Simulation summary

LaRuSn<sub>2</sub> in P2<sub>1</sub>/m by r2SCAN → interband ε2 (0.5 eV) 23, interband ε2 (0.75 eV) 23, interband ε2 (1 eV) 29, interband ε2 (1.25 eV) 24, interband ε2 (1.5 eV) 17, interband ε2 (2 eV) 17